[DFT-r2SCAN] YFe2GeC (Cmcm): elastic modulus c44 = 63.5 GPa, elastic modulus c55 = 110 GPa, elastic modulus c66 = 72.0 GPa
[r2SCAN+rVV10] orthorhombic cesium potassium thallium arsenide (Cs2KTlAs2) (#72): ΔE_f = -0.5 eV atom⁻¹